| Formula | System | Method | Remark | Ionization potential (IP) [eV] |
|---|---|---|---|---|
| CuI (copper(I) iodide) | sheet, two layers, turned 180°, I over a hollow | PBE+D3(BJ) | - | 4.67 |
| SnSb2Te4 | sheet, two layers, turned 180°, Te over Sb | r²SCAN | doubtful | 4.73 |
| Bi2Te2S | sheet, two layers, parallel, Te over Te | RPBE+D3 | - | 5.25 |
| InTe | sheet, two layers, turned 180°, Te over In | PBE+D3(BJ) | - | 5.06 |
| ordered InSe0.5S0.5 | sheet, two layers, turned 180°, Se over S | PBE+D3(BJ) | doubtful | 6.16 |
| PtO2 | sheet, two layers, parallel, O over a deeper O | PBE+D3(BJ) | - | 6.96 |
| MoS2 (molybdenum disulfide) | sheet, two layers, turned 180°, S over S | LDA | - | 5.96 |
| WS2 (tungsten disulfide) | sheet, two layers, turned 180°, S over a hollow | PBE+D3(BJ) | - | 5.29 |
| SnS2 (tin disulfide) | sheet | PBE+D3(BJ) | - | 6.76 |
| PbBr2 (lead bromide) | sheet, two layers, parallel, Br over Pb | rev-vdW-DF2 | - | 7.11 |
| AlInCdS4 | sheet, two layers, parallel, S over a deeper S | r2SCAN+rVV10 | doubtful | 5.27 |
| CaCl2 (calcium chloride) | sheet | PBE+D3(BJ) | - | 8.22 |